Simulation summary

compound  space group  case  theory  volume [Å³/atom]
trigonal Pt$_2$SSe$_2$Te  #156  -  rev-vdW-DF2  21.8
K5LiSe3  P-62m  at 1 GPa  PET-MAD-S 1.6 (machine-learned potential)  32.4
Mg2SnTiO6  P4mm  -  SevenNet-l3i5 (machine-learned potential)  13.6
hexagonal CdAl$_3$  #187  -  WC  17.6